HSE12s gives Al₄NiPt₄Ru (Amm2, #38) a density of states N(E) averaged over approximately E_F ± 0.2 eV of 0.276 states/eV per atom, a spin polarization near E_F of -8.62 % and a highest spin moment of any atom of 1.131 Bohr magnetons.
r2SCAN predicts that HgZnTe2 (P3m1) has a heat of formation of -0.35 eV per atom.